1. w-AlN (10-10) surface, 16.3 Å slab: LDA (remark: doubtful: it includes the strain energy of another functional's geometry) specific surface energy 2.36 J m-2
2. BaSrTi2O6 (space group I4mm): PBEsol unit-cell edge length a 5.564 angstrom, c 7.964 angstrom
3. monoclinic ordered Ga0.5Al0.5As0.5P0.5 (010) surface (space group Cm), 17.7 Å slab: r²SCAN ionization potential 5.56 eV
4. trigonal SnSTe (space group P3m1): PBE+D3(BJ) volume per atom 26.1 Å3/atom
5. matlockite PbFCl (100) surface, 8.0 Å slab: LDA average nearest-neighbor distance ⟨dNN⟩ 2.505 angstrom, geometric slab thickness excluding atomic radii 6.100 angstrom, shortest nearest-neighbor distance 2.279 angstrom
6. Na2MnCl4 (space group Pbam), neutral Cu interstitial, 28-atom cell: PBE net spin magnetisation per cell 19 μ_B, largest local spin magnetic moment μ_spin 4.501 μ_B
7. NbWMo2 (space group Cmm2), (010) surface, 6.8 Å film: r2SCAN+rVV10 calculated band gap 0.00 eV
8. BiSbSe3 (space group Pnma), (100) surface, 5.8 Å film: r²SCAN (remark: doubtful: it includes the strain energy of another functional's geometry) specific surface energy 0.08 J m-2
9. Bi3Se4, freestanding sheet: LDA unit-cell edge length a 4.235 angstrom, distance between the outermost atomic planes 9.905 angstrom
10. monoclinic MgSiO3 (space group C2/m), neutral vacancy on the Si sublattice (V_Si), 30-atom supercell: PBE (remark: doubtful: the moment doesn't fit the electron count, so bands are partly filled on this k-mesh) net spin magnetisation per cell 2.346 μ_B, largest local spin magnetic moment μ_spin 0.864 μ_B
11. hexagonal Lu (10-10) surface (space group P63/mmc), 12.2 Å slab: PBE specific surface energy 1.06 J m-2
12. WV3O8 (space group Pmm2): PET-OMat-S (machine-learned potential) bulk modulus B0 103 GPa